DFT results

Sr2AgGa4Ge3 in C222, As substituting for Ge (4-fold site), 1 in 9 / LDA / electronic density of states near the Fermi level (within about 0.4 eV) 0.336 states/eV per atom
orthorhombic GaIr₄Mn₃ in Pmmm / r2SCAN / electronic density of states near the Fermi level (within about 0.4 eV) 0.738 states/eV per atom / spin polarization near the Fermi level 26.74 % / highest spin magnetic moment among all atomic sites 3.434 μ_B
hexagonal CaPd₂Sn in P6₃/mmc, V_Ca⁰ center, 32-site supercell / SOGGA / electronic density of states near the Fermi level (within about 0.4 eV) 0.503 states/eV per atom
triclinic Ba₅Ca₄Sr₄ in P1̄, Mg_Sr center, substitution level 1/8 / HSE06 / electronic density of states near the Fermi level (within about 0.4 eV) 1.123 states/eV per atom
tetragonal AgGa₄Y₂Zn₃ in P4̄m2, Cd_Zn center (4-fold site), substitution level 1/12 / PBEsol / electronic density of states near the Fermi level (within about 0.4 eV) 0.346 states/eV per atom
tetragonal Ge₂Ni₃Pt in P4mm / LDA (VWN) / electronic density of states near the Fermi level (within about 0.4 eV) 0.290 states/eV per atom
Sr9In3O2 in P-3, Ga substituting for In (site 1 of 2), 1 in 9 / r2SCAN / electronic density of states near the Fermi level (within about 0.4 eV) 0.781 states/eV per atom
tetragonal Pt₅SbSn in P4/mmm, In_Sb center, substitution level 1/4 / LDA / electronic density of states near the Fermi level (within about 0.4 eV) 0.313 states/eV per atom
ScNi2P2 in I4/mmm, neutral Sc-on-Ni antisite, 25-atom cell / HSE06 / electronic density of states near the Fermi level (within about 0.4 eV) 0.258 states/eV per atom
Fe2Co in I4/mmm, neutral Co vacancy, 27-atom cell / r2SCAN+rVV10 / electronic density of states near the Fermi level (within about 0.4 eV) 0.393 states/eV per atom / spin polarization near the Fermi level -33.94 % / total spin moment ms of the cell 65.54 μ_B / highest spin magnetic moment among all atomic sites 3.039 μ_B
tetragonal Al₈Mn₄Sc in I4/mmm, V_Al⁰ center (14-fold site), 26-site supercell / r2SCAN / electronic density of states near the Fermi level (within about 0.4 eV) 0.552 states/eV per atom / spin polarization near the Fermi level -29.11 % / total spin moment ms of the cell 19.29 μ_B / highest spin magnetic moment among all atomic sites 2.755 μ_B
Co5PdNi6 in Cmmm, neutral Co vacancy (site 1 of 3), 36-atom cell / BEEF-vdW / electronic density of states near the Fermi level (within about 0.4 eV) 1.183 states/eV per atom / spin polarization near the Fermi level -72.60 % / total spin moment ms of the cell 37.4 μ_B / highest spin magnetic moment among all atomic sites 1.846 μ_B
Ti3Ir2Ga3 in P-62m, neutral Ga-on-Ti antisite, 24-atom cell / PBEsol / electronic density of states near the Fermi level (within about 0.4 eV) 0.516 states/eV per atom
cubic InNiSb in F4̄3m, Sb_Ni⁰ center, 24-site supercell / PBEsol (remark: doubtful) / electronic density of states near the Fermi level (within about 0.4 eV) 0.452 states/eV per atom
rhombohedral Br₄FeMn in R3̄m, Te_Br center (next to 3 Mn), substitution level 1/16 / r2SCAN+rVV10 (remark: doubtful: the cells may be in different spin or electronic states, so their differences needn't come from the stated change) / electronic density of states near the Fermi level (within about 0.4 eV) 0.365 states/eV per atom / spin polarization near the Fermi level -36.95 %
tetragonal Ir₄Sn₄Sr₃ in I4̄2m, V_Sn⁰ center, 33-site supercell / r2SCAN / electronic density of states near the Fermi level (within about 0.4 eV) 0.510 states/eV per atom